gaseous Pb(OtBu)4 by PBE0-D3(BJ) -> Pb-O distance (centre to ligand) 2.064 Å, intrinsic atomic orbital charge on the central Pb 1.56 e, Bader charge on the central Pb 2.03 e